MoN (space group P63/mmc); DFT-r2SCAN; density ρ: 9.10 g/cm3; E_coh per atom: 5.67 eV/atom; DOS at the Fermi level: 0.54 per eV per atom; vs experiment: MoN (hexagonal): density = 9.18 g/cm³ (theoretical density)
Ir3CaGe2 (space group No. 191); DFT-r2SCAN; magnetic moment per atom: 0.00 μB/atom
PaO2F (space group No. 14); DFT-HSE06; theoretical energy band gap: 4.82 eV
Pb2LuNbO6 (space group R3); DFT-HSE06; atomic volume: 14.5 Å³/atom
FeReCeB6 (space group No. 44); DFT-r2SCAN; atomic volume: 9.5 Å³/atom
Co2S3 (space group R-3c); r2SCAN+rVV10; magnetic moment per atom: 0.00 μB/atom
Al3Cu2CoHf3 (space group No. 189); DFT-r2SCAN; density ρ: 9.38 g/cm3; E_coh per atom: 5.19 eV/atom; DOS at the Fermi level: 0.58 per eV per atom
BaSc2ZrTe6 (space group P312); r2SCAN+rVV10; magnetic moment per atom: 0.00 μB/atom